Simulation summary

We ran ωB97M-V/SMD//B3LYP-D4 on the aqueous reaction H2O + GeH(OH)3 → H2 + Ge(OH)4 (undissociated molecules at 1 mol/L in pure water, no explicit solvent) (remark: checked against only a few measurements) and found that its reaction free energy at 25 °C is -14.8 kJ mol⁻¹ and its reaction energy (electronic, no ZPE or thermal corrections) is -2.6 kJ mol⁻¹.

When the aqueous reaction HF + Si(OH)2(NH2)2 → NH3 + SiF(OH)2(NH2) (undissociated molecules at 1 mol/L in pure water, no explicit solvent) is calculated with PBE0-D3(BJ)/SMD//B3LYP-D4 (remark: checked against only a few measurements; the continuum hydrates HF too weakly), the reaction free energy at 25 °C is -82.2 kJ mol⁻¹.